{"formula": "HgAl2SiAs4", "sg": "Pmn21", "case": "temperature: 300, grain: 50", "xc": "DFT-HSE06", "lattice thermal conductivity along the most conductive direction at 300 K from the Boltzmann transport equation with HSE06 [W m⁻¹ K⁻¹]": 6.86, "directionally averaged lattice thermal conductivity κ_L of the isotopically pure crystal at 300 K from the HSE06 phonon BTE [W m⁻¹ K⁻¹]": 6.35, "4-phonon scattering normalised by total scattering for heat-transporting modes at 300 K (phonon Boltzmann equation, HSE06 hybrid DFT) [%]": 13.3, "MFP below which phonons contribute 50% of κ_lat at 300 K (HSE06, BTE) [nm]": 185.6, "a-axis lattice thermal conductivity at 300 K (BTE, HSE06) [W m⁻¹ K⁻¹]": 6.72, "BTE-calculated LTC along the b axis at 300 K using HSE06 [W m⁻¹ K⁻¹]": 5.36}
{"formula": "WO3", "sg": "P6cc, No. 184", "case": "temperature: 300", "xc": "DFT-HSE06", "lattice thermal conductivity along the most conductive direction at 300 K from the Boltzmann transport equation with HSE06 [W m⁻¹ K⁻¹]": 11.65, "directionally averaged lattice thermal conductivity κ_L of the isotopically pure crystal at 300 K from the HSE06 phonon BTE [W m⁻¹ K⁻¹]": 6.30, "4-phonon scattering normalised by total scattering for heat-transporting modes at 300 K (phonon Boltzmann equation, HSE06 hybrid DFT) [%]": 6.4, "MFP below which phonons contribute 50% of κ_lat at 300 K (HSE06, BTE) [nm]": 17.8, "a-axis lattice thermal conductivity at 300 K (BTE, HSE06) [W m⁻¹ K⁻¹]": 3.42, "BTE-calculated LTC along the b axis at 300 K using HSE06 [W m⁻¹ K⁻¹]": 3.42}